formula  symmetry  theory  result
21R hexagonal perovskite Mn<sub>5</sub>Ca<sub>2</sub>Ba<sub>7</sub>O<sub>20</sub>  -  r2SCAN+U shifted to the HSE06 gap  computed optical absorption onset relative to E<sub>g</sub> 0.42 eV; photon energy hν at the 10 per micron onset of direct absorption 3.13 eV; α<sub>dir</sub>(589 nm) 0.00 per μm; ideal solar conversion efficiency of a 0.5 micron thick PV cell without phonon-assisted absorption 4.1 %
Lu3AuO6  P-1  DFT-HSE06  computed direct gap E<sub>g</sub>^dir 3.63 eV; computed band gap with SOC 3.55 eV; computed direct gap E<sub>g</sub>,dir with spin-orbit coupling included 3.66 eV
cesium yttrium actinium oxide Cs<sub>4</sub>YAc<sub>3</sub>O<sub>8</sub>  #166  r2SCAN + spin-orbit coupling  r2SCAN gap with SOC 2.36 eV
barium oxide BaO<sub>2</sub>  #15  DFT-r2SCAN  O quadrupolar coupling constant C<sub>Q</sub> (absolute value) 17.8 MHz; highest O NQR frequency 5.33 MHz